Calculated properties

| formula | symmetry | functional | width of the hyperbolic frequency range [eV] | absorptive part ε2 of the interband dielectric function averaged from 800 to 2500 nm |
|---|---|---|---|---|
| intermetallic Zn2Ga10Sn | Fmmm, No. 69 | r2SCAN meta-GGA | 0.00 | 127 |
| intermetallic LaIrZn3 | Cmcm, No. 63 | r2SCAN meta-GGA | 0.00 | 45 |
| Zn4GaAl5 | C2/m | r2SCAN meta-GGA | 0.00 | 48 |
| intermetallic HfNi15Sn4 | P4/mmm, No. 123 | r2SCAN meta-GGA | 0.00 | 60 |
| intermetallic CaGa2Al4 | P42/mnm, No. 136 | r2SCAN meta-GGA | 0.00 | 60 |
| intermetallic SrPd3Tl2 | P6/mmm, No. 191 | r2SCAN meta-GGA | 0.00 | 26 |
| intermetallic Sr2CuAg4Al5 | Amm2, No. 38 | r2SCAN meta-GGA | 0.00 | 36 |
| Ca4BiAsN | Cmcm, No. 63 | r2SCAN+rVV10 | 0.13 | 9.9 |
| intermetallic AcPdPt2Ga2 | P-3m1, No. 164 | r2SCAN meta-GGA | 0.00 | 40 |
| intermetallic ScAgGaSn | Pmmm, No. 47 | r2SCAN meta-GGA | 0.00 | 33 |
| Ba2CuN2 | I4/mmm | r2SCAN meta-GGA | 0.84 | 5.1 |
| intermetallic SrPdZn2 | Cmcm, No. 63 | r2SCAN meta-GGA | 0.00 | 38 |
| intermetallic ScPt2Zn2 | P21/m, No. 11 | r2SCAN meta-GGA | 0.00 | 36 |
| intermetallic NiRuAl2 | P4/mmm, No. 123 | r2SCAN meta-GGA | 0.00 | 27 |
| intermetallic Ca3Zn8Sn3 | Immm, No. 71 | r2SCAN meta-GGA | 0.00 | 52 |
| intermetallic CaIrGaSn | C2/m, No. 12 | r2SCAN meta-GGA | 0.00 | 25 |
| intermetallic Y2In3Ga3 | Pmmm, No. 47 | r2SCAN meta-GGA | 0.00 | 36 |
| intermetallic PdAu2Bi4 | R-3m, No. 166 | r2SCAN+rVV10 | 0.00 | 45 |
| intermetallic CaAu2In4 | Cmmm, No. 65 | r2SCAN meta-GGA | 0.00 | 53 |
| intermetallic Ti2Nb3Ru | P63/mmc, No. 194 | r2SCAN meta-GGA | 0.00 | 64 |
| Ca2Rh12Si7 (calcium rhodium silicide) | P-6, No. 174 | r2SCAN meta-GGA | 0.00 | 44 |
| intermetallic Y3Sc4Pd4 | Immm, No. 71 | r2SCAN meta-GGA | 0.00 | 31 |
| La2AgAl4Si3 (lanthanum silver aluminum silicide) | P-4m2, No. 115 | r2SCAN meta-GGA | 0.00 | 53 |
| intermetallic Ga8Al3 | C2/m, No. 12 | r2SCAN meta-GGA | 0.00 | 93 |